formula	system	theory	remark	energy change on desorption of the etch product [eV]
(0001) surface of LaF3	reaction LaI* + 2 F* → La vacancy + LaF2I(g) at a top La atom (originally bonded to 9 F), in-plane supercell area: 1.33 nm2	rev-vdW-DF2//r2SCAN+rVV10	not checked against measurements	5.46
(0001) surface of fluorinated α-Al2O3, 10.2 F atoms/nm²	reaction Al(acac)* + 2 F* → Al vacancy + AlF2(acac)(g) at a top Al atom (originally bonded to 3 F and 3 O), surface: rebuilt, cell area: 1.37 nm²	rev-vdW-DF2//r2SCAN+rVV10	not checked against measurements; the starting site has a lower form; the surface has many rebuilt forms, and lower ones may exist	4.45